| crystal | symmetry | experiment | theory | remark | result |
|---|---|---|---|---|---|
| C6H18Cl2O6P2Pd | Cc | - | r²SCAN+rVV10 | - | electron density-of-states effective mass 11 m_0; effective density of states in the conduction band at room temperature 9e+20 cm⁻³; splitting between the lowest and second-lowest conduction bands 0.00 eV; density of states effective mass of holes 24 m_0; effective density of states at the valence band edge at room temperature 2.9e+21 cm⁻³; splitting of the top two valence bands 0.00 eV |
| MgCrB4 | Pbam | - | r²SCAN | - | net magnetic moment μ 0.0 Bohr magnetons per atom |
| AuNb2S4 | P3m1 | - | r²SCAN+rVV10 | - | average Bader volume per Au atom 21.1 Å^3; average Bader volume per Nb atom 12.9 Å^3; average Bader volume per S atom 21.0 Å^3 |
| orthorhombic BaNi2Rh | Pmmn, orthorhombic | - | r²SCAN | - | formation energy from the elements -0.1 eV atom⁻¹ |
| tetragonal SmCoGa5 | P4/mmm, tetragonal | - | r²SCAN | - | reflectivity (450 nm) 60 %; reflectivity (550 nm) 55 %; reflectivity (633 nm) 52 %; reflectivity (650 nm) 52 % |
| tetragonal Ca2Rh4SnGe3 | P-4m2, tetragonal | - | r²SCAN | - | L* value 79; CIELAB a* 4; b* value 8; C* 9 |
| monoclinic K3PmDy2S6 | C2/m, monoclinic | - | r²SCAN+rVV10 | - | average electron effective mass 0.55 m_0 |
| HfSiTe | P4/nmm | density = 8.47 g/cm³ (calculated from lattice parameters) | r²SCAN+rVV10 | - | G-modulus 43.3 GPa; modulus of elasticity 102 GPa; ν 0.18; volumetric mass density 8.35 g cm⁻³; incompressibility K 39.8 GPa; universal anisotropic index 2.8 |
| SrAg10Al2 | Fmmm | - | r²SCAN | - | reflectivity (450 nm) 74 %; reflectivity (550 nm) 78 %; reflectivity (633 nm) 80 %; reflectivity (650 nm) 80 % |
| orthorhombic Mg8Ag2Al | Imm2, orthorhombic | - | r²SCAN | - | dNN(Mg–Ag) 2.76 angstrom; dNN(Mg–Al) 2.86 angstrom |
| monoclinic Na2Pb3Br8 | C2/m, monoclinic | - | r²SCAN+rVV10 | - | average electron effective mass 0.53 m_0 |
| tetragonal Sm2Pd2In | P4/mbm, tetragonal | - | r²SCAN | - | interband part of Im ε(ω) at a photon energy of 3 eV 13; interband part of Im ε(ω) at a photon energy of 5 eV 6.1 |
| orthorhombic neodymium tritelluride (NdTe3) | Cmcm, orthorhombic | - | r²SCAN+rVV10 | - | average Bader volume per Nd atom 20.4 Å^3; average Bader volume per Te atom 35.0 Å^3 |
| rhombohedral Pb3Bi2Te2Se4 | R-3m, rhombohedral | - | HSE06 | - | calculated minimum direct band gap 0.74 eV; calculated energy gap including spin-orbit interaction 0.00 eV |
| Pt2Ge3 | P63/mmc | - | r²SCAN | elastically unstable | elastic constant C11 184 GPa; elastic constant C12 138 GPa; elastic constant C13 94.3 GPa; elastic constant C33 264 GPa; elastic constant C44 -5.4 GPa |
| BeCN2 | Cm | - | r²SCAN+rVV10 | - | electron effective mass me* along the b direction 0.60 m_0; electron m* at 8° relative to the c axis 1.3 m_0; me* at 8° from the (100) plane normal 4.9 m_0 |
| orthorhombic NH4MoO3(IO3) | Pna21, orthorhombic | - | r²SCAN+U | - | Vzz at the N nucleus 0.44 ×10²¹ V/m²; asymmetry parameter η of the N EFG tensor 0.32; N quadrupolar coupling constant CQ (absolute value) 0.219 MHz; frequency of the uppermost N NQR line 0.182 MHz; Vzz at the Mo nucleus 8.04 ×10²¹ V/m²; asymmetry parameter η of the Mo EFG tensor 0.51 |
| tetragonal Sr2Cr3As2O2 | I4/mmm, tetragonal | - | r²SCAN | - | Vzz at the Sr nucleus -0.89 ×10²¹ V/m²; asymmetry parameter η of the Sr EFG tensor 0.13; Sr quadrupolar coupling constant CQ (absolute value) 6.58 MHz; frequency of the uppermost Sr NQR line 1.09 MHz; Vzz at the As nucleus 3.76 ×10²¹ V/m²; asymmetry parameter η of the As EFG tensor 0.07 |
| monoclinic Zr3Mn2 | C2/c, monoclinic | - | r²SCAN | - | V/N 20 Å3/atom |
| orthorhombic LaAu4Ga | Cmcm, orthorhombic | - | r²SCAN | - | interband part of Im ε(ω) at a photon energy of 0.5 eV 90; interband part of Im ε(ω) at a photon energy of 0.75 eV 59; interband part of Im ε(ω) at a photon energy of 1 eV 50; interband part of Im ε(ω) at a photon energy of 1.25 eV 33; interband part of Im ε(ω) at a photon energy of 1.5 eV 25; interband part of Im ε(ω) at a photon energy of 2 eV 14 |
| monoclinic AgBSe2 | C2/c, monoclinic | - | r²SCAN+rVV10 | - | hole mass 17° off the bc-plane normal 0.38 m_0; hole effective mass mh* at 17° from [001] 0.64 m_0; hole mass along the b-axis 1.7 m_0 |
| monoclinic Sc2HfZr3N6 | C2/m, monoclinic | - | r²SCAN | - | Sc 3d projected DOS at the Fermi level (states/eV per Sc atom) 0.26; Hf 5d projected DOS at the Fermi level (states/eV per Hf atom) 0.32; Zr 4d projected DOS at the Fermi level (states/eV per Zr atom) 0.55; N 2p projected DOS at the Fermi level (states/eV per N atom) 0.094 |
| triclinic La4As2O4S5 | P1, triclinic | - | r²SCAN | - | formation energy from the elements -2.3 eV atom⁻¹ |
| monoclinic Sc4Mg5In | C2/m, monoclinic | - | r²SCAN | - | net magnetic moment μ 0.0 Bohr magnetons per atom |
| Ag3HfCl8 | C222 | - | r²SCAN+rVV10 | - | net spin moment μS from a spin-orbit calculation 0.35 μB per formula unit |
| orthorhombic ZrNb2Ge | Cmcm, orthorhombic | - | r²SCAN | - | formation energy from the elements -0.6 eV atom⁻¹ |
| hexagonal Y3PtGa3Sn2 | P-62m, hexagonal | - | r²SCAN | - | reflectance dip wavelength 400 nm; reflectance at the dip 50 % |
| orthorhombic LuAu3 | Pmmn, orthorhombic | - | r²SCAN | - | elastic constant C44 48.9 GPa; elastic constant C55 25.5 GPa; elastic constant C66 30.2 GPa |
| Pd3Au | Pmmn | - | r²SCAN | - | average Bader volume per Pd atom 15.1 Å^3; average Bader volume per Au atom 17.3 Å^3 |
| DyNiZn | P-62m | - | r²SCAN | - | G-modulus 32.6 GPa; modulus of elasticity 87.8 GPa; ν 0.35; volumetric mass density 9.14 g cm⁻³; incompressibility K 96.4 GPa; universal anisotropic index 0.25 |
| monoclinic BiAl(PO4)2 | C2/m, monoclinic | - | r²SCAN | - | P 3p PDOS per atom integrated over occupied states 1.1; P 3p-band center vs. VBM (occupied states) -5.21 eV; O 2p PDOS per atom integrated over occupied states 5.1; O 2p-band center vs. VBM (occupied states) -2.93 eV |
| trigonal CrUMoO6 | P-31c, trigonal | - | r²SCAN+U | - | hole effective mass in the ab plane 5.0 m_0; effective mass of holes in the c direction 2.6 m_0 |